First-principles data

At the DFT-PBEsol level, NaSi3Ge3 (Cmc21) shows an avg. distance from Ge to its 4 NNs of 2.441 angstrom.
At the r2SCAN+rVV10 level, a freestanding sheet of Hf3SnSe8 (P2/m) (2 layers) shows a VBM depth below vacuum of 6.04 eV.
At the DFT (r2SCAN) level, Ti4Co5Cu(101) (P4/mmm) (8.7 Å film) (remark: doubtful) shows a mean nearest-neighbour distance of 2.429 angstrom, an extent of the slab's atomic coordinates along the surface normal of 8.356 angstrom and a shortest nearest-neighbor distance of 2.344 angstrom.
At the DFT (r2SCAN) level, a (11-20)-oriented film of CuO2Br (about 9 Å thick (on the ordered crystal's own axes)) shows a net spin moment of 0.25 Bohr magnetons per atom.
According to BEEF-vdW, CaPtAl(010) (Pbcm) (11.3 Å film) has a work function Φ of 3.62 eV.
At the DFT (r2SCAN) level, AgIrAu10 (P-1) shows a mean atomic volume of 17.2 Å3/atom.
According to DFT (r2SCAN), neutral antisite Nb on the Au sublattice (NbAu) in Ta3Nb2Au (P4/mmm) (24-atom cell) has a mean radial displacement of the defect's first coordination shell (positive outward) of -0.011 angstrom and a displacement d_max of the most displaced host atom of 0.047 angstrom.
According to DFT (r2SCAN), Sc2CoGa(110) (Fm-3m) (9.0 Å film) (remark: not the ground state) has an electronic DOS in a window of about ±0.2 eV centered on the Fermi energy of 0.602 states/eV per atom, a spin polarization around the Fermi energy of -42.54 % and a maximum site-projected spin moment of 1.397 μ_B.
According to DFT-PBEsol, the (110) surface of Au3Ag2 (P4/m) (13.5 Å film) has a surface energy per unit area of 1.30 J m⁻².
According to DFT (r2SCAN), Pb substituting for Al in InAlSb2 (R3m) (1 in 7) has an energy of substitution of 1.02 eV.
At the hybrid DFT (HSE06) level, a neutral F vacancy in CsHF (C2/m) (24-atom cell) shows a calculated maximum gap around the Fermi energy of 5.771 eV, a calculated gap between the highest occupied and lowest unoccupied levels of 0.616 eV, a total spin moment per cell of 1 μ_B and a maximum site-projected spin moment of 0.024 μ_B.
At the HSE12 level, AgSnCl3(10-10) (R-3) (4.1 Å film) shows a calculated direct band gap of 4.540 eV.
According to r2SCAN+D3(BJ)-ATM, a N substitutional on O (NO) (4-fold site) in SrAuO2 (C2/m) (1 in 12) has a total spin moment per cell of 1 μ_B and a maximum site-projected spin moment of 0.599 μ_B.
According to DFT (r2SCAN), Ni substituting for Cu in ZrCuGe2 (P4/nmm) (1 in 8) has an electronic DOS in a window of about ±0.4 eV centered on the Fermi energy of 0.407 states/eV per atom.
At the DFT-PBEsol level, the (100) surface of Ba2MgS2I2 (I4/mmm) (5.0 Å film) shows a surface energy per unit area of 0.36 J m⁻².
According to r2SCAN+SOC, La2AgCu(100) (Pmn21) (7.0 Å film) has an electronic DOS in a window of about ±0.2 eV centered on the Fermi energy of 0.990 states/eV per atom.